Crystal, Symmetry, System, Functional, Remark, ¹⁹⁵Pt dipolar hyperfine constant A_dip (A∥ = A_iso + 2A_dip) [MHz]
monoclinic gallium oxide, -, "Pt-for-Ga substitution, charge 0, spin 1/2, on the Ga site with 6 O at a mean 2.00 Å, about C1 symmetry, nucleus: Pt with 6 O at 2.01 to 2.29 Å, part of the defect and with the most spin", DD-PBE0 on HSE06 geometries, "transition-metal guests' couplings missed their lab check; the orbital term is left out, and may be large", 249
4H-silicon carbide, P63mc, "Pt at an interstitial site, 4H polytype, charge +1, spin 1/2, about C1 symmetry, nucleus: Pt with 3 C at 1.93 to 2.18 Å and 4 Si at 2.14 to 2.53 Å, part of the defect, 1.93 Å from the atom with the most spin", DD-PBE0 on HSE06 geometries, "transition-metal guests' couplings missed their lab check; the orbital term is left out, and may be large", -89.5
2H-aluminum nitride, -, "Pt-for-Al substitution, charge -2, spin 1/2, about C1 symmetry, nucleus: Pt with 3 N at 2.06 to 2.18 Å, part of the defect and with the most spin", DD-PBE0 on HSE06 geometries, "transition-metal guests' couplings missed their lab check; the orbital term is left out, and may be large", -279
rutile TiO2, P42/mnm, "Pt on Ti's site, charge +2, spin 1, about C1 symmetry, nucleus: Pt with 6 O at 1.91 to 1.97 Å, part of the defect, 1.91 Å from the atom with the most spin", PBEsol on HSE06 geometries, "transition-metal guests' couplings missed their lab check; the orbital term is left out, and may be large", 67.3